First-principles data

DD-RSH-CAM run on zinc-blende InAs [F-43m], interstitial Pt (remark: a lower state may be missing; a further charge may be stable; this method missed its lab check) finished: highest stable charge = 1 e, lowest stable charge = 0.00 e
RPBE//rev-vdW-DF2 run on CH₃C(CH)O/Cu(111) adsorption system (remark: the same calculation in rev-vdW-DF2 missed its lab check) finished: formation energy (against CH4(g), H2O(g) and H2(g)) = 4.68 eV
ωB97X-D3(BJ) run on gaseous ReCl⁺, sextet, cation of: rhenium monochloride finished: Hirshfeld charge on the Re atom = 0.95 e, Hirshfeld charge on the Cl atom = 0.05 e, Hirshfeld spin population on the Re atom = 4.71, Hirshfeld spin population on the Cl atom = 0.29
LAK on r2SCAN geometries run on 3C-SiC (space group F-43m) doped with 1.5×10²¹ cm⁻³ B occupying 3.12% of the C sites, neutral dopants arranged periodically, fixed undoped r2SCAN cell, without spin-orbit interaction (remark: not checked against measurements; its carriers are neither clearly free nor bound) finished: magnetic moment per dopant = 0.64 μB, magnetic moment on B = 0.10 μB, magnetic moment on B's neighbors = 0.06 μB